Computed values

[ωB97M-V//ωB97X-D3(BJ)] the gas-phase oxygen transfer RhCp + N2O → RhOCp + N2 (remark: this method missed its lab check on activation energies): ΔH‡(298 K) relative to separated reactants on the triplet surface = -28.6 kJ mol⁻¹
[r2SCAN-D4//ωB97X-D3(BJ)] gas-phase reaction SiCl(CH3)3 + cyclo[OSiH2OSiH2OSiH2] → Si(CH3)3(OSiH2OSiH2OSiH2Cl), second reactant: a molecular model of a siloxane ring of three Si; surface modeled: silica (remark: not checked against measurements; part of the path wasn't followed, so the barrier may be higher): activation enthalpy at 298 K relative to the separated reactants on the singlet surface = 143.6 kJ mol⁻¹
[r2SCAN-D4//PBE0-D3(BJ)] gas-phase reaction BiH2(NiPr2) → BiH + HNiPr2 (remark: not checked against measurements; the products need a change of spin): one-step enthalpic barrier at 298 K = 116.4 kJ mol⁻¹
[ωB97M(2)//PBE0-D3(BJ)] gas-phase reaction Hf(NHMe)4 → HfH(NHMe)3 + HN=CH2 (remark: not checked against measurements; the saddle lies below the separated products): one-step enthalpic barrier at 298 K = 168.6 kJ mol⁻¹
[CCSD(T)//PBE0-D3(BJ)] gas-phase reaction B(OiPr)3 + H2O → B(OH)(OiPr)2 + iPrOH (remark: not checked against measurements; the barrier from the reactants' complex may be much higher): ΔH^‡ at 298 K for one step, referenced to isolated reactants = 94.6 kJ mol⁻¹
[r2SCAN-D4//PBE0-D3(BJ)] gas-phase reaction Bi(NEt2)3 → Bi(NHEt)(NEt2)2 + C2H4 (remark: not checked against measurements): one-step enthalpic barrier at 298 K = 230.4 kJ mol⁻¹
[PBE0-D3(BJ)] gas-phase reaction GaEt3 + H2O → GaEt2(OH) + C2H6 (remark: not checked against measurements; the barrier from the reactants' complex may be much higher): ΔH^‡ at 298 K for one step, referenced to isolated reactants = 34.2 kJ mol⁻¹, activation entropy at 298 K and 1 bar for a single step, relative to separated reactants = -155 J/(mol K)
[ωB97M-V//PBE0-D3(BJ)] gas-phase reaction Rh(acac)(cod) + H2 → RhH(cod) + Hacac, acac: acetylacetonato, cod: 1,5-cyclooctadiene (remark: not checked against measurements; the saddle lies below the separated products; oxidative addition wasn't searched): ΔH^‡ at 298 K for one step, referenced to isolated reactants = 115.8 kJ mol⁻¹, activation Gibbs energy ΔG‡ at 298 K and 1 bar for a single step, with separated reactants as the zero of energy = 145 kJ mol⁻¹, activation Gibbs energy ΔG‡ at 500 K and 1 bar for a single step, with separated reactants as the zero of energy = 168 kJ mol⁻¹, activation Gibbs energy ΔG‡ at 700 K and 1 bar for a single step, with separated reactants as the zero of energy = 192 kJ mol⁻¹
[r2SCAN-D4//PBE0-D3(BJ)] gas-phase reaction AlEt3 + HF → AlEt2F + C2H6 (remark: not checked against measurements; the reactants first form a complex; the barrier from the reactants' complex may be much higher): ΔH^‡ at 298 K for one step, referenced to isolated reactants = -40.6 kJ mol⁻¹
[r2SCAN-D4//PBE0-D3(BJ)] the gas-phase reaction Zr(iPr)(OMe)3 → ZrH(OMe)3 + propene (remark: not checked against measurements): one-step enthalpic barrier at 298 K = 122.7 kJ mol⁻¹
[CCSD(T)//PBE0-D3(BJ)] the gas-phase reaction InCl2(OMe) → InHCl2 + HCHO (remark: not checked against measurements): one-step enthalpic barrier at 298 K = 140.0 kJ mol⁻¹
[ωB97M-V//PBE0-D3(BJ)] the gas-phase reaction ZnH2 + NH3 → ZnH(NH2) + H2 (remark: not checked against measurements; the barrier from the reactants' complex may be much higher): ΔH^‡ at 298 K for one step, referenced to isolated reactants = 103.1 kJ mol⁻¹, activation Gibbs energy ΔG‡ at 298 K and 1 bar for a single step, with separated reactants as the zero of energy = 137 kJ mol⁻¹, activation Gibbs energy ΔG‡ at 500 K and 1 bar for a single step, with separated reactants as the zero of energy = 160 kJ mol⁻¹, activation Gibbs energy ΔG‡ at 700 K and 1 bar for a single step, with separated reactants as the zero of energy = 182 kJ mol⁻¹
[ωB97M(2)//PBE0-D3(BJ)] gas-phase reaction Cu(NMe2) → CuH + MeN=CH2 (remark: not checked against measurements): one-step enthalpic barrier at 298 K = 140.2 kJ mol⁻¹
[optB88-vdW//PBE0-D3(BJ)] the gas-phase reaction Al(C2H5)2(dmap) → AlH(C2H5)(dmap) + C2H4, dmap: 1-dimethylamino-2-propoxide (remark: the same calculation in ωB97M-V missed its lab check on main-group barriers): enthalpy barrier at 298 K for one step = 181.3 kJ mol⁻¹
[rev-vdW-DF2//PBE0-D3(BJ)] the gas-phase reaction Al(Me-amd)(CH3)2 → Al(CH3NC(CH2)NCH3)(CH3) + CH4, Me-amd: N,N'-dimethylacetamidinate (remark: the same calculation in ωB97M-V missed its lab check on main-group barriers): enthalpy barrier at 298 K for one step = 225.9 kJ mol⁻¹
[ωB97M-V//PBE0-D3(BJ)] gas-phase reaction SiH3(OEt) → SiH4 + MeCHO (remark: not checked against measurements): one-step enthalpic barrier at 298 K = 290.3 kJ mol⁻¹, one-step Gibbs energy of the transition state relative to the reactants at 298 K and 1 bar = 292 kJ mol⁻¹, one-step Gibbs energy of the transition state relative to the reactants at 500 K and 1 bar = 292 kJ mol⁻¹, one-step Gibbs energy of the transition state relative to the reactants at 700 K and 1 bar = 292 kJ mol⁻¹